K₂GaSbSe₄ (C2, no. 5)
functional: DFT-r2SCAN
density: 4.20 g/cm³
energy above competing phases: 105 meV/atom
cohesive energy: 3.03 eV/atom